rhombohedral CdSnSeTe (space group R3m, rhombohedral), free-standing 2D crystal, 4 layers
functional: r2SCAN+D3(BJ)
remark: doubtful
work function: 4.46 eV

tetragonal RhGa$_{3}$ (space group P4$_{2}$/mnm, tetragonal), (1 0 0)-oriented surface, 6.5 Å film
functional: HSE06 hybrid DFT
remark: doubtful: it includes the strain energy of another functional's geometry
surface formation energy: 1.56 J/m^2

BaScAs (space group P4/nmm)
functional: r2SCAN meta-GGA
atomic volume: 33.9 Å3/atom

monoclinic NbAs$_{2}$ (space group C2/m, monoclinic), (1 0 0)-oriented surface, 4.1 Å film
functional: r2SCAN meta-GGA
work function: 5.12 eV

monoclinic Pb$_{2}$Sn$_{2}$SeTe$_{3}$ (space group C2/m, monoclinic), (1 0 0)-oriented surface, 21.8 Å film
functional: WC
remark: doubtful: it includes the strain energy of another functional's geometry
surface formation energy: 0.46 J/m^2

cubic Cs$_{2}$KRhF$_{6}$ (space group Fm$\bar{3}$m, cubic), neutral Cs-site vacancy, 40-atom cell
functional: GGA-PBEsol
total spin magnetic moment of the cell: 1 Bohr magnetons
maximum local spin moment: 0.164 Bohr magnetons

monoclinic Pb$_{2}$CN$_{2}$Cl$_{2}$ (space group C2/m, monoclinic)
functional: SG4
enthalpy of formation: -0.44 eV per atom

monoclinic BeZn$_{5}$S$_{3}$Se$_{3}$ (space group Cm, monoclinic), S-site As (site 2 of 3), 1 in 9
functional: r2SCAN meta-GGA
total spin magnetic moment of the cell: 1 Bohr magnetons
maximum local spin moment: 0.228 Bohr magnetons

InSbTe2 (space group R-3m)
functional: HSE06 hybrid DFT
remark: doubtful: it includes the strain energy of another functional's geometry
enthalpy of formation: -0.18 eV per atom

rhombohedral LaY$_{4}$Al$_{2}$ (space group R$\bar{3}$m, rhombohedral), (10$\bar{1}$1)-oriented surface, 13.5 Å film
functional: HSE12s
remark: doubtful: it includes the strain energy of another functional's geometry
surface formation energy: 1.01 J/m^2

tetragonal MnGaGe (space group P4/nmm, tetragonal), Ge-site Nb, 1 in 8
functional: r2SCAN meta-GGA
lattice parameter a: 4.087 Å
c-axis lattice parameter: 5.876 Å
average distance from the impurity site to the 9 nearest atoms: 2.718 Å
change in average atomic volume: 2.614 %

D03 Fe$_{3}$Ga (space group Fm$\bar{3}$m, cubic), Fe-site Au (next to 4 Fe and 4 Ga), 1 in 24
functional: r2SCAN+rVV10
D(E) averaged from about 0.4 eV below to about 0.4 eV above E$_{F}$: 0.667 states/eV per atom
spin polarization P close to the Fermi level: -50.12 %
total spin magnetic moment of the cell: 58.4 Bohr magnetons
maximum local spin moment: 2.803 Bohr magnetons

monoclinic SrCa$_{4}$Au$_{2}$ (space group P2$_{1}$/m, monoclinic)
functional: GGA-PBEsol
bulk elastic modulus: 29 GPa

rhombohedral Mg$_{5}$Zn (space group R32, rhombohedral), (10$\bar{1}$0)-oriented surface, 4.6 Å film
functional: GGA-PBEsol
work function: 3.56 eV

rhombohedral Ba$_{2}$Pd$_{6}$GeAs (space group R$\bar{3}$m, rhombohedral)
functional: HSE06 hybrid DFT
D(E) averaged from about 0.4 eV below to about 0.4 eV above E$_{F}$: 0.305 states/eV per atom

monoclinic Ga$_{5}$AlP$_{2}$As$_{4}$ (space group Cm, monoclinic)
functional: PET-OMat-S (machine-learned potential)
bulk elastic modulus: 65 GPa

CoPtSe4 (space group P2/m)
functional: optPBE-vdW
atomic volume: 20.1 Å3/atom

Al2MnWO8 (space group Cmmm), substitutional Cd on the Al site, 1 in 4
functional: r2SCAN+rVV10
calculated largest gap near E$_{F}$: 0.746 eV
calculated gap between the highest occupied and lowest unoccupied levels: 0.000 eV

trigonal Hf$_{2}$ZrC$_{2}$N (space group P$\bar{3}$m1, trigonal)
functional: PET-OMat-S (machine-learned potential)
shear modulus (VRH average): 167.6 GPa
Hill Young's modulus E$_{H}$: 406.7 GPa
single-crystal elastic constant C11: 461.3 GPa
single-crystal elastic constant C12: 125.5 GPa
single-crystal elastic constant C13: 127.7 GPa
single-crystal elastic constant C33: 443.5 GPa

monoclinic CrPS$_{3}$Te (space group C2/m, monoclinic), free-standing 2D crystal, 1 layer
functional: mTASK
E$_{vac}$ − E$_{VBM}$: 6.15 eV

tetragonal CaCo$_{4}$In$_{6}$ (space group I$\bar{4}$2m, tetragonal)
functional: GGA-PBEsol
remark: without LO-TO splitting
maximum zone-center phonon frequency (no LO-TO splitting): 294 cm-1

monoclinic Hf$_{3}$Ta$_{2}$S$_{2}$Se$_{8}$ (space group Cm, monoclinic), free-standing 2D crystal, 1 layer
functional: DFT-LDA
D(E) averaged from about 0.2 eV below to about 0.2 eV above E$_{F}$: 0.393 states/eV per atom

monoclinic BaSr$_{3}$Cu$_{2}$As$_{2}$O$_{2}$ (space group Pm, monoclinic)
functional: HSE06 hybrid DFT
density: 5.315 g/cc
mean nearest-neighbour (NN) spacing: 2.323 Å
lattice parameter a: 6.761 Å
lattice parameter b: 4.096 Å
c-axis lattice parameter: 8.408 Å
lattice parameter β (conventional cell): 107.9 degrees

cubic spinel Zn$_{2}$GeO$_{4}$
functional: HSE06 hybrid DFT
remark: doubtful: it includes the strain energy of another functional's geometry
enthalpy of formation: -1.62 eV per atom